compound  case  theory  remark  result
Ag_i in amorphous Ta75Si25  starting positions at the largest voids, after relaxation, mean over sites  PBEsol on r²SCAN geometries  not checked against measurements; a learned potential made the glass  formation energy with μ_Ag = E(bulk Ag) 2.16 eV
SiGe (F-43m) with P on 1.56% of the Si sites (3.7×10²⁰ cm⁻³)  ordered alloy, periodic array of neutral dopants, at the undoped r2SCAN lattice, no spin-orbit coupling  LAK on r²SCAN geometries  not checked against measurements  number of conduction-band electrons per donor 1
gas-phase dissociative electron attachment e⁻ + nBuSH → CH3CH2CH2CH2S + H⁻  parent molecule: 1-butanethiol  ωB97M-V//ωB97X-D3(BJ)  not checked against measurements  thermochemical threshold at 0 K 2.90 eV
gas-phase ion-pair formation e⁻ + SeCl(NMe2) → SeCl⁻ + NMe2⁺ + e⁻  -  ωB97M-V//ωB97X-D3(BJ)  not checked against measurements; a ground state's spin is unsure; the ion is taken intact, though it has a lower isomer  thermochemical threshold at 0 K 8.72 eV
trimethyl(pyrrolidino)silane adsorbed on amorphous SiO2 with 2.1 OSiMe3 and 2.1 OH per nm²  adsorbed as the whole molecule, 0.69 per square nanometre  rev-vdW-DF2//r²SCAN+rVV10  not checked against measurements; one small patch, and a learned potential made the glass; the surface is metastable, as it has a lower form  adsorption energy (negative if bound) -0.61 eV
gaseous SiF3  name: silicon trifluoride  r²SCAN-D4//ωB97X-D3(BJ)  not checked against measurements  VIE 10.72 eV; vertical electron affinity 1.41 eV; anion vertical electron detachment energy (VEDE) 2.90 eV
Ag_i in amorphous Cu50Zr50  starting positions at the largest voids, after relaxation, mean over sites  PBEsol on r²SCAN geometries  the same calculation in r2SCAN missed its lab check; a learned potential made the glass; other atoms move most in some hops; single hops understate the barrier to diffusion  energy barrier of the most facile single hop 0.96 eV
a single Ir adatom at an A step (with a square microfacet), with Ta in every second site of its edge, of Ir(111)  -  transition-state theory on r²SCAN+rVV10  this method missed its lab check on barriers; the added element's arrangement is assumed  interlayer mass-transport rate per path, hopping mechanism, downward, at 25 °C 210 s⁻¹; interlayer mass-transport rate per path, hopping mechanism, downward, at 100 °C 22000 s⁻¹; interlayer mass-transport rate per path, hopping mechanism, downward, at 250 °C 4.4e+06 s⁻¹; interlayer mass-transport rate per path, hopping mechanism, downward, at 400 °C 8.3e+07 s⁻¹
pre-reactive complex of the abstraction Al(CH3)2Cl + SiCl3 → Al(CH3)2 + SiCl4 in the gas phase  calculated as a doublet  r²SCAN-D4//ωB97X-D3(BJ)  not checked against measurements  enthalpy at 298 K with respect to the infinitely separated reactants -33.6 kJ mol⁻¹
gaseous BBr  name: boron monobromide  r²SCAN-D4//ωB97X-D3(BJ)  -  adiabatic ionisation energy 9.31 eV
single Mn atom on free-standing graphene with a V4 pore formed by removing a C atom together with its three nearest neighbours, 6 rim atoms each capped by one H  at the relaxed adatom position  r²SCAN+rVV10  this method missed its lab check  absolute out-of-plane displacement from the sheet mid-plane 1.66 Å
gas-phase reaction In(NMe2)3 + H2O → In(NMe2)2(OH) + HNMe2  -  transition-state theory on ωB97M(2)//PBE0-D3(BJ)  not checked against measurements; the saddle lies below the separated products; the reactants first form a complex; the barrier from the reactants' complex may be much higher  log10 of the pseudo-first-order rate coefficient (s⁻¹) at 200 °C under 100 Pa of the co-reactant 6.7; log10 of the pseudo-first-order rate coefficient (s⁻¹) at 300 °C under 100 Pa of the co-reactant 5.9; log10 of the pseudo-first-order rate coefficient (s⁻¹) at 400 °C under 100 Pa of the co-reactant 5.4
manganese-containing Σ = 3 (111)[1-10] symmetrical tilt (coherent twin) boundary in face-centred cubic Rh  substitutional at Rh site, 5.33 solute atoms/nm²  r²SCAN  -  minimum Mn-Rh internuclear distance 2.67 Å; Mn solute Bader net charge 0.89 e; Δδn (normal expansion, relative to clean GB) 0.00 Å; magnetic moment of the Mn impurity 3.59 μ_B
model 3 of the SiO2/Si(001) interface  O atom (bonded to 3 Si at 1.75 to 1.82 Å; 2.1 Å from the defect's centre; 2.1 Å into the Si from the interface) at a regular Si-Si bond with added H (charge +1; 1.1 Å into the Si from the interface) in a stack  HSE06 ΔSCF  atoms' shifts narrowly missed their lab check; one small model of the interface; the named bond stays whole, and another breaks; includes this model's interface dipole  ΔEB(O 1s) referenced to the average line position inside the a-SiO2 layer without the defect 0.58 eV
Si(110) with adsorbed H covering the rest of the surface  band of the Ge-H stretch of GeH bonded to Ge and two Si (one mode per cell) at the reacting site before the step Cl* + H* → HCl(g) (at two bonded surface atoms (Ge-Cl and Ge-H)), supercell cross-section 1.3 nm²  GGA-PBEsol  not checked against measurements  out-of-plane IR intensity per cell 9.2 km/mol
the gas-phase dissociation GeMe3(O2CH) → GeMe2(O2CH) + CH3  -  B2GP-PLYP-D3(BJ)//ωB97X-D3(BJ)  not checked against measurements  bond dissociation energy (BDE) at 0 K 3.45 eV